Simulation summary

CoNi3V2Si6 in Fmm2 by AM05 → cell volume per atom 13.0 A^3/atom
tetragonal KNaCd₂Bi₂ in P4mm, no. 99, on the lattice of KNaMg2Bi2 by GGA-PBEsol → frequency of the lowest Γ-point optical mode (negative values denote imaginary frequencies) 13.33 cm^-1
trigonal ZrNiZnAl in P-3m1, no. 164 by HSE06 → DOS within ~0.2 eV of EF 0.361 states/eV per atom, GH 67.24 GPa, aggregate Young's modulus Y (VRH) 170.9 GPa, single-crystal elastic constant C11 228.2 GPa, single-crystal elastic constant C12 78.32 GPa, single-crystal elastic constant C13 73.49 GPa
tetragonal PdNi₂ZnCd₂ in I4mm, no. 107 by AM05 → E_form -0.21 eV/atom